bare TiN(100) surface relative to an amorphous Si₃N₄ surface with NH₂ and NH densities of 4.3 and 4.3 nm⁻², initial uptake of RuO4 after the inhibitor bis(dimethylamino)dimethylsilane (100 Pa; a full layer wherever it stays), partial pressure of the precursor: 10 Pa
functional: transition-state theory on rev-vdW-DF2//r2SCAN+rVV10 (no better than guessing on published processes)
remark: this method missed its lab check on sticking probabilities; first steps on ideal surfaces, not a film's selectivity; one patch of a glass that a learned potential made; the limits are for a further step that takes 1 s or no time; the slab has a lower form; this approach missed its lab check on selectivity; uptake on TiN(100) may be too high
lower limit of log10(uptake rate on TiN(100) / uptake rate on Si₃N₄) at 350 °C: 7.8
upper limit of log10 of the uptake rate on TiN(100) over that on Si₃N₄ at 350 °C: 10.1